formula, case, functional, remark, position of the +1/0 charge transition level relative to the valence-band maximum of 4H-SiC [eV]
P_C near the interface of SiO2 with the polar (0001) and (000-1) faces of 4H-SiC, "3.8 Å from the SiO2/4H-SiC(0001) Si-face interface (interface 1), on the 4H-SiC side", TASK, one site in one model; the same calculation in HSE06 missed its lab check, 2.95